According to DFT (r2SCAN), an In atom (bonded to 5 O; 3.53 Å from the defect) at interstitial H (charge -1; as a hydroxyl; nearest metals In at 2.6 Å, Ga at 2.6 Å, Ga at 3.1 Å, In at 3.3 Å and Ga at 3.4 Å) in InGaZnO₄ (amorphous, low density, 5.53 g/cm³) (remark: not checked against measurements; a learned potential made the glass; metals trap two of the electrons, and in HSE06 such forms are almost never as stable as charge +1; without the cell's charged background, about 0.2 eV higher per unit of positive charge; with the core hole its sign may differ) has an initial-state In 1s binding-energy shift (relative to its element's mean in the defect-free film) of 0.06 eV and an initial-state In 1s binding-energy shift (relative to the same atom without the defect) of 0.17 eV.